Simulation summary

VPtB [Cmcm], (001) surface, 7.3 Å film / HSE06 / DOS near EF (about ±0.2 eV): 0.390 states/eV per atom
TiRhZn(11-20) slab [No. 164], film thickness 8.7 Å / optPBE-vdW / DOS near EF (about ±0.2 eV): 0.693 states/eV per atom
VRu3 [Pm-3m], (111) surface, 6.5 Å film / HSE06 / DOS near EF (about ±0.2 eV): 0.870 states/eV per atom
Ni3Sn-type La3Al [P63/mmc], (0001) surface, 5.4 Å film / HSE06 / DOS near EF (about ±0.2 eV): 1.109 states/eV per atom
Ni2Si(100) slab [No. 129], film thickness 5.1 Å / r2SCAN+rVV10 / DOS near EF (about ±0.2 eV): 0.434 states/eV per atom
ZnAl [No. 129] / rMGGAC (remark: doubtful) / DOS near EF (about ±0.2 eV): 0.299 states/eV per atom / average Fermi velocity: 11.62 10⁵ m/s
Ag4Cu [P4/nmm], (100) surface, 5.7 Å film / PBEsol / DOS near EF (about ±0.2 eV): 0.332 states/eV per atom
RhCo2Pt, (100)-cut slab, around 7 angstroms thick, outermost cobalt swapped out for nickel / r²SCAN / DOS near EF (about ±0.2 eV): 1.086 states/eV per atom / spin polarization around the Fermi energy: -60.29 % / highest spin magnetic moment among all atomic sites: 2.129 μ_B
RuCu, (11-20)-cut slab, approximately 8 Å thick / r²SCAN / DOS near EF (about ±0.2 eV): 1.218 states/eV per atom
Sr2Ni3(100) slab [No. 71], film thickness 6.3 Å / HISS / DOS near EF (about ±0.2 eV): 0.521 states/eV per atom
V9W(010) slab [No. 11], film thickness 4.2 Å / WC / DOS near EF (about ±0.2 eV): 1.683 states/eV per atom
Ba2IrNiZn6(11-20) slab [No. 166], film thickness 6.6 Å / LDA / DOS near EF (about ±0.2 eV): 0.492 states/eV per atom
Co2Ge [P4/nmm] / HSE06 / DOS near EF (about ±0.2 eV): 0.282 states/eV per atom / spin polarization around the Fermi energy: 7.95 % / highest spin magnetic moment among all atomic sites: 1.967 μ_B
Mg2Rh3Ge2(10-11) slab [No. 166], film thickness 10.9 Å / WC / DOS near EF (about ±0.2 eV): 0.521 states/eV per atom
SrCa5Zn4(110) slab [No. 123], film thickness 7.8 Å / PBEsol / DOS near EF (about ±0.2 eV): 0.906 states/eV per atom
Mg2InN, (11-20)-cut slab, approximately 8 Å thick, indexed in the ordered unit cell, with Tl on the outermost In sites / EV93 (remark: doubtful) / DOS near EF (about ±0.2 eV): 0.285 states/eV per atom
YB6(110) slab [No. 221], film thickness 8.6 Å / HISS / DOS near EF (about ±0.2 eV): 0.204 states/eV per atom
Au3Ga2Al, (001)-cut slab, ~10 Å slab cut parallel to the {001} planes of the tetragonal parent structure / PBEsol (remark: doubtful) / DOS near EF (about ±0.2 eV): 0.254 states/eV per atom
WRh3(001) slab [No. 59], film thickness 14.2 Å / r2SCAN+D3(BJ)+SOC / DOS near EF (about ±0.2 eV): 0.969 states/eV per atom
RhCoPt2(11-20) slab [No. 166], film thickness 8.1 Å / HSEsol / DOS near EF (about ±0.2 eV): 0.387 states/eV per atom / spin polarization around the Fermi energy: -45.50 % / highest spin magnetic moment among all atomic sites: 2.366 μ_B
Ca2PtAu(110) slab [No. 123], film thickness 9.9 Å / optB88-vdW (remark: doubtful) / DOS near EF (about ±0.2 eV): 0.478 states/eV per atom
BaAg2Ge2(100) slab [No. 139], film thickness 9.1 Å / optPBE-vdW / DOS near EF (about ±0.2 eV): 0.439 states/eV per atom
CoNi5 [P4/mmm], (110) surface, 5.2 Å film / HSE06 (remark: doubtful: the run may have ended in a false, metastable or unconverged electronic or spin state) / DOS near EF (about ±0.2 eV): 0.208 states/eV per atom / spin polarization around the Fermi energy: 15.38 % / highest spin magnetic moment among all atomic sites: 2.346 μ_B
CaPd2InGa, (100)-cut slab, approximately 9 Å thick, indexed in the ordered unit cell, with Si on the outermost Ga sites / PBEsol / DOS near EF (about ±0.2 eV): 0.506 states/eV per atom
NiHfAs2 [Pnma], (001) surface, 19.4 Å film / r²SCAN / DOS near EF (about ±0.2 eV): 0.498 states/eV per atom
Zr2ZnSi(010) slab [No. 38], film thickness 5.7 Å / vdW-DF3-opt2 / DOS near EF (about ±0.2 eV): 1.115 states/eV per atom
TaPt(001) slab [No. 51], film thickness 10.0 Å / r²SCAN / DOS near EF (about ±0.2 eV): 0.865 states/eV per atom
NbV4W5 [P4/mmm], (110) surface, 6.5 Å film / vdW-DF2 (remark: doubtful) / DOS near EF (about ±0.2 eV): 1.143 states/eV per atom
Au5In2(100) slab [No. 15], film thickness 13.1 Å / HSE06 (remark: doubtful) / DOS near EF (about ±0.2 eV): 0.279 states/eV per atom
Ti5CuAl4 [P4/mmm], (101) surface, 11.1 Å film / PBEsol / DOS near EF (about ±0.2 eV): 1.004 states/eV per atom
YPd2Zn4(100) slab [No. 136], film thickness 11.0 Å / TASK / DOS near EF (about ±0.2 eV): 0.405 states/eV per atom
VRh3Ga2(110) slab [No. 123], film thickness 8.0 Å / r2SCAN+SOC / DOS near EF (about ±0.2 eV): 0.615 states/eV per atom